Computed values

When H_i near the SiO2/4H-SiC interface on the polar c-plane faces (4.6 Å into the 4H-SiC from interface 1, the Si face, (0001), of 4H-SiC against SiO2, bonded to 1 C + 1 Si at charge +1, bonded to 3 Si at charge -1) is calculated with HSE06 (remark: one site in one model), the net magnetic moment (spin only) in charge state +1 is 0.00 Bohr magnetons, the shortest interatomic distance from the H atom to a bonded neighbour, C, charge state +1 is 1.108 Å and the Q(H) from IAO analysis, charge state +1 is 0.13 e. When vacant O site near the boundary between non-crystalline HfO2 and non-crystalline Al2O3 (distance to interface 2 = 4.1 Å, in a-HfO2, Hf coordination number 3) is calculated with HSE06 (remark: one site in one model), the net magnetic moment (spin only) in charge state 0 is 0.00 Bohr magnetons and the shortest Hf···Hf separation across the vacancy, charge state 0 is 3.49 Å. When a missing oxygen atom near the interface of o-Hf0.5Zr0.5O2(100) on a-SiO2 (in orthorhombic Hf0.5Zr0.5O2, 4.5 Å from interface 1, at a mixed 2Hf/1Zr coordinated site) is calculated with HSE06 (remark: one site in one model), the net magnetic moment (spin only) in charge state +1 is 1 Bohr magnetons, the d_min(Zr-Hf) across the vacancy, q = +1 is 3.68 Å and the highest Hirshfeld atomic spin density, on Zr, q = +1 is 0.30 Bohr magnetons. When interstitial H near the a-HfO2/a-InGaZnO4 interface (5.8 Å from interface 2 in a-InGaZnO4, bonded to 1 O for q = +1 and to 1 O for q = -1) is calculated with HSE06 (remark: one site in one model; the H stays a proton, with its electrons on the stack's own atoms), the net magnetic moment (spin only) in charge state -1 is 0.00 Bohr magnetons, the shortest interatomic distance from the H atom to a bonded neighbour, O, charge state -1 is 0.977 Å and the Q(H) from IAO analysis, charge state -1 is 0.31 e. We ran HSE06 on an O vacancy with added S near the interface of amorphous SiO2 on amorphous InGaZnO4 (model 2) (6.6 Å into the amorphous InGaZnO4 from interface 1) (remark: one site in one model) and found that its net magnetic moment (spin only) in charge state +2 is 0.00 Bohr magnetons, its shortest interatomic distance from the S atom to a bonded neighbour, O, charge state +2 is 1.613 Å and its Q(S) from IAO analysis, charge state +2 is 0.38 e. When interstitial H near the a-HfO2/a-InGa3Zn2O8 interface (3.3 Å from interface 2 in a-InGa3Zn2O8, bonded to 1 O for q = +1 and to 1 O for q = -1) is calculated with HSE06 (remark: one site in one model; its depth differs with its charge), the net magnetic moment (spin only) in charge state +1 is 0.00 Bohr magnetons, the shortest interatomic distance from the H atom to a bonded neighbour, O, charge state +1 is 0.974 Å and the Q(H) from IAO analysis, charge state +1 is 0.35 e. We ran HSE06 on the Sn_In-H complex near the amorphous Al2O3/bixbyite In2O3(001) interface (3.7 Å inside the bixbyite In2O3 layer, measured from interface 1) (remark: one site in one model) and found that its net magnetic moment (spin only) in charge state +2 is 0.00 Bohr magnetons. We ran r2SCAN+rVV10 on free-standing pristine monolayer 1H-WS2 (in a periodic sheet of 81 atoms) and found that its net spin magnetic moment μs is 0.00 Bohr magnetons and its radius of the widest straight channel through the sheet (to the nuclei) is 1.83 Å. When Si on Sn's site in free-standing monolayer 1T-SnS2 is calculated with HSE06 (remark: such sites, shapes and spins missed their lab check), the N_↑ − N_↓ (q = 0) is 0.0 Bohr magnetons, the separation between the Si atom and its closest neighbour, S, for q = 0 is 2.36 Å and the Bader charge of the Si atom in charge state 0 is 2.44 e. We ran HSE06 on a Ga vacancy with added H near the interface of amorphous Al2O3 on amorphous InGa3Zn2O8 (2.2 Å into the amorphous InGa3Zn2O8 from interface 1) (remark: one site in one model; the defect moves or rebonds away from this site) and found that its net magnetic moment (spin only) in charge state -1 is 1 Bohr magnetons, its shortest interatomic distance from the H atom to a bonded neighbour, O, charge state -1 is 0.965 Å, its Q(H) from IAO analysis, charge state -1 is 0.41 e and its highest Hirshfeld atomic spin density, on O, q = -1 is 0.83 Bohr magnetons. When a Si dangling bond (backed by one Ge, one O and one Si) with added NH2 near the interface of HfO2/SiO2 on Si0.75Ge0.25(001) strained to Si (interface 1 (upper (001) face of Si0.75Ge0.25 under SiO2), 0.6 Å into Si0.75Ge0.25) is calculated with HSE06 (remark: one site in one model), the net magnetic moment (spin only) in charge state 0 is 0.00 Bohr magnetons. We ran HSE06 on a (Ga2Al)≡N• dangling bond near the Si3N4/polar Al0.25Ga0.75N interfaces (at a depth of 1.0 Å in Al0.25Ga0.75N, measured from interface 2 between its N face (000-1) and Si3N4) (remark: one site in one model) and found that its net magnetic moment (spin only) in charge state 0 is 1 Bohr magnetons, its shortest interatomic distance from the N atom to a bonded neighbour, Al, charge state 0 is 1.883 Å, its Q(N) from IAO analysis, charge state 0 is -0.66 e and its highest Hirshfeld atomic spin density, on N, q = 0 is 0.69 Bohr magnetons. When interstitial H near the interface of Hf0.5Zr0.5O2/SiO2 on Si(001) (1.0 Å into the Si from interface 1, the upper (001) face of Si against SiO2, bonded to 2 Si at charge +1, bonded to 1 Si at charge -1) is calculated with HSE06 (remark: one site in one model), the net magnetic moment (spin only) in charge state 0 is 1 Bohr magnetons, the shortest interatomic distance from the H atom to a bonded neighbour, Si, charge state 0 is 1.553 Å, the Q(H) from IAO analysis, charge state 0 is -0.18 e and the highest Hirshfeld atomic spin density, on Si, q = 0 is 0.27 Bohr magnetons. We ran HSE06 on substitutional Cl on the Se site in freestanding 1T-SnSe2 monolayer (remark: such sites, shapes and spins missed their lab check) and found that its N_↑ − N_↓ (q = +1) is 0.0 Bohr magnetons, its separation between the Cl atom and its closest neighbour, Sn, for q = +1 is 2.82 Å and its Bader charge of the Cl atom in charge state +1 is -0.67 e. When an O vacancy near the interface of SiO2 on Si0.75Ge0.25(001) strained to Si (0.2 Å into the Si0.75Ge0.25 from interface 2, at a site bonded to 2 Si) is calculated with HSE06 (remark: one site in one model), the net magnetic moment (spin only) in charge state 0 is 0.00 Bohr magnetons and the shortest Si···Si separation across the vacancy, charge state 0 is 2.76 Å. We ran HSE06-D3(BJ) on r2SCAN+rVV10 geometries on a single carbon atom on an unsupported h-BN monolayer missing one nitrogen atom (the relaxed defect's two sides differ, and one is called the upper, where it lands from above) and found that its net spin magnetic moment μs is 1 Bohr magnetons and its calculated gap between the highest occupied and lowest unoccupied states at Γ for a sheet supercell of 71 atoms is 2.13 eV. When substitutional F on the Se site in a freestanding pentagonal PdSe2 monolayer is calculated with HSE06 (remark: such sites, shapes and spins missed their lab check), the N_↑ − N_↓ (q = +1) is 0.0 Bohr magnetons, the separation between the F atom and its closest neighbour, Se, for q = +1 is 1.93 Å, the Bader charge of the F atom in charge state +1 is -0.67 e, the N_↑ − N_↓ (q = 0) is 1 Bohr magnetons, the separation between the F atom and its closest neighbour, Pd, for q = 0 is 2.12 Å and the Bader charge of the F atom in charge state 0 is -0.70 e. We ran HSE06 on V_O with 2 N substituting for 2 adjacent O, near the amorphous HfO2/amorphous In2O3 interface (5.4 Å into the a-HfO2 from interface 1) (remark: one site in one model) and found that its net magnetic moment (spin only) in charge state +1 is 1 Bohr magnetons and its highest Hirshfeld atomic spin density, on N, q = +1 is 0.39 Bohr magnetons. When Bi substituting for Te in free-standing monolayer 2H-MoTe2 is calculated with HSE06 (remark: the spin is unsure; such sites, shapes and spins missed their lab check), the N_↑ − N_↓ (q = +1) is 2 Bohr magnetons. We ran HSE06 on substitutional I on the Se site in freestanding 1T-PtSe2 monolayer (remark: such sites, shapes and spins missed their lab check) and found that its N_↑ − N_↓ (q = +1) is 0.0 Bohr magnetons, its separation between the I atom and its closest neighbour, Pt, for q = +1 is 2.74 Å, its Bader charge of the I atom in charge state +1 is 0.07 e, its N_↑ − N_↓ (q = 0) is 1 Bohr magnetons, its separation between the I atom and its closest neighbour, Pt, for q = 0 is 2.72 Å and its Bader charge of the I atom in charge state 0 is -0.04 e. When a threefold-coordinated Ga atom with one dangling bond and three N neighbours, near the interface between SiO2 and GaN(1-100) (depth in GaN = 0.7 Å, relative to interface 2) is calculated with HSE06 (remark: one site in one model), the net magnetic moment (spin only) in charge state -1 is 0.00 Bohr magnetons, the shortest interatomic distance from the Ga atom to a bonded neighbour, N, charge state -1 is 2.194 Å and the Q(Ga) from IAO analysis, charge state -1 is 0.27 e. We ran HSE06 on an O vacancy near the (0001)-oriented 4H-SiC/Al2O3 interface (Al2O3/4H-SiC interface #1 (Si-face, (0001)), 2.9 Å on the amorphous Al2O3 side, bonded to 3 Al) (remark: one site in one model) and found that its net magnetic moment (spin only) in charge state +2 is 0.00 Bohr magnetons and its shortest Al···Al separation across the vacancy, charge state +2 is 3.92 Å. We ran HSE06 on substitutional H on the S site in freestanding 1T-HfS2 monolayer (remark: such sites, shapes and spins missed their lab check) and found that its N_↑ − N_↓ (q = +1) is 0.0 Bohr magnetons, its separation between the H atom and its closest neighbour, Hf, for q = +1 is 2.29 Å and its Bader charge of the H atom in charge state +1 is -0.65 e. We ran HSE06 on vacant O site near the boundary between non-crystalline HfO2 and non-crystalline InGaZn4O7 (0.6 Å from interface 1 in a-InGaZn4O7, coordinated by 1 Ga, 1 Hf and 1 Zn) (remark: one site in one model) and found that its net magnetic moment (spin only) in charge state 0 is 0.00 Bohr magnetons and its d_min(Ga-Zn) across the vacancy, q = 0 is 3.11 Å. We ran HSE06 on Y on Mo's site beside a vacancy of S in free-standing monolayer 2H-MoS2 (remark: may be a broken-symmetry spin state; such sites, shapes and spins missed their lab check) and found that its N_↑ − N_↓ (q = 0) is 1 Bohr magnetons, its N_↑ − N_↓ (q = -1) is 0.0 Bohr magnetons and its N_↑ − N_↓ (q = -2) is 1 Bohr magnetons. We ran HSE06 on a Si dangling bond (backed by two Si and one O) with added F near the interface of SiO2 on Si(001) (1.3 Å into the Si from interface 1) (remark: one site in one model) and found that its net magnetic moment (spin only) in charge state 0 is 0.00 Bohr magnetons, its shortest interatomic distance from the F atom to a bonded neighbour, Si, charge state 0 is 1.595 Å and its Q(F) from IAO analysis, charge state 0 is -0.54 e. We ran HSE06 on an O vacancy with added 2 H near the interface of Si4O5N2 on Si(001) (0.3 Å into the amorphous Si4O5N2 from interface 1) (remark: one site in one model; the passivant doesn't stay bonded at the defect) and found that its net magnetic moment (spin only) in charge state +2 is 0.00 Bohr magnetons. We ran HSE06 on near-interface V_N in a SiO2/Si3N4 stack (distance to interface 1 = 4.6 Å, in a-Si3N4, Si coordination number 3) (remark: one site in one model) and found that its net magnetic moment (spin only) in charge state +2 is 1 Bohr magnetons, its shortest Si···Si separation across the vacancy, charge state +2 is 2.91 Å and its highest Hirshfeld atomic spin density, on Si, q = +2 is 0.33 Bohr magnetons. We ran HSE06 on an O vacancy near the interface of amorphous Al2O3 on amorphous InGaZnO4 (3.9 Å into the amorphous InGaZnO4 from interface 2, at a site bonded to 3 Ga + 1 Zn) (remark: one site in one model) and found that its net magnetic moment (spin only) in charge state +2 is 0.00 Bohr magnetons and its d_min(Ga-Zn) across the vacancy, q = +2 is 2.80 Å. We ran HSE06 on an In vacancy with added H near the interface of amorphous Al2O3 on amorphous In3GaZn2O8 (2.3 Å into the amorphous In3GaZn2O8 from interface 1) (remark: one site in one model; the passivant doesn't stay bonded at the defect) and found that its net magnetic moment (spin only) in charge state +1 is 1 Bohr magnetons, its shortest interatomic distance from the H atom to a bonded neighbour, O, charge state +1 is 0.976 Å, its Q(H) from IAO analysis, charge state +1 is 0.39 e and its highest Hirshfeld atomic spin density, on O, q = +1 is 0.53 Bohr magnetons. We ran HSE06 on isolated S adatom on an unsupported hBN monolayer (remark: such sites, shapes and spins missed their lab check) and found that its N_↑ − N_↓ (q = -1) is 1 Bohr magnetons, its separation between the S atom and its closest neighbour, B, for q = -1 is 2.02 Å and its Bader charge of the S atom in charge state -1 is -0.70 e. When V_Sn in free-standing phosphorene-like (puckered) monolayer SnSe is calculated with HSE06 (remark: such sites, shapes and spins missed their lab check), the N_↑ − N_↓ (q = +2) is 0.0 Bohr magnetons, the N_↑ − N_↓ (q = +1) is 1 Bohr magnetons, the N_↑ − N_↓ (q = 0) is 0.0 Bohr magnetons and the N_↑ − N_↓ (q = -2) is 0.0 Bohr magnetons.